Computed values

reaction Cu(Me-amd)* → Cu(CH3NC(CH3)NCH2)* + H* on Al-terminated θ-CuAl2(001) precovered with 15.7 Al per nm², 1.46 nm² cell, Me-amd: N,N'-dimethylacetamidinate | optB88-vdW//rev-vdW-DF2 (remark: the same calculation in rev-vdW-DF2 missed its lab check on clean surfaces' barriers; the surface itself rearranges; the clean surface was searched harder than the layer; no saddle was found on the path; the clean surface's value is doubtful) | gas-referenced peak energy of the proposed pathway relative to that on the bare surface 0.51 eV
the reaction Ir(cod)(Cp)* → Ir(Cp)* + cod* on Ir(211) precovered with 7.7 CO per nm², 1.82 nm² cell, cod: 1,5-cyclooctadiene | rev-vdW-DF2 (remark: this method missed its lab check on clean surfaces' barriers; the barrier may be too high, as the path starts above the reactants' lowest state; the clean surface was searched harder than the layer; no saddle was found on the path; it binds differently on the clean surface; the clean surface's value is doubtful) | gas-referenced peak energy of the proposed pathway relative to that on the bare surface 3.40 eV